Computed values

## monoclinic silver carbonate, Pt-on-Ag substitution, 1 of 12 replaced
WC results
total magnetization of the cell: 0.992 μ_B
maximum site-projected spin moment: 0.301 μ_B

## KAg3CdC6N6 in No. 149, neutral H at an interstitial site, 34-atom simulation cell
mBEEF results
total magnetization of the cell: 1 μ_B
maximum site-projected spin moment: 0.352 μ_B

## edgarite (Nb3FeS6), neutral H at an interstitial site, 40-atom simulation cell
HSE06 results
remark: doubtful: the cells may be in different spin or electronic states, so their differences needn't come from the stated change
total magnetization of the cell: 14.74 μ_B
maximum site-projected spin moment: 3.368 μ_B

## barium gallium oxide (BaGa4O7) in No. 15, neutral missing Ga atom (site 2 of 2), 24-atom simulation cell
r²SCAN results
total magnetization of the cell: 3 μ_B
maximum site-projected spin moment: 0.809 μ_B

## GeO2 (germanium dioxide) in No. 82, Al-on-Ge substitution, 1 of 12 replaced
PBEsol results
total magnetization of the cell: 1 μ_B
maximum site-projected spin moment: 0.276 μ_B

## In6Se5S in No. 156, Cd-on-In substitution (site 2 of 6), 1 of 18 replaced
HSE06+D3(BJ) results
remark: doubtful
total magnetization of the cell: 1 μ_B

## α-osmium tetraphosphide, neutral missing P atom (next to 2 Os and 2 P), 30-atom simulation cell
r2SCAN+rVV10 results
total magnetization of the cell: 0.998 μ_B
maximum site-projected spin moment: 0.190 μ_B

## tin silicide (SnSi2) in No. 10, N-on-Si substitution (site 2 of 4), 1 of 16 replaced
PBE0 results
remark: doubtful
total magnetization of the cell: 0.500 μ_B
maximum site-projected spin moment: 0.218 μ_B